Computed values

DFT-r2SCAN predicts that the Cu_Co substitutional defect at the Σ11 (113) symmetric [1-10]-tilt grain boundary in fluorite CoSi2 (substituting for Co 3.6 Å from the boundary plane, one solute atom per 0.94 nm²) (remark: not checked against measurements) has an E_seg vs. substitutional solute in bulk CoSi2 (E_seg < 0: segregation favored) of 0.10 eV.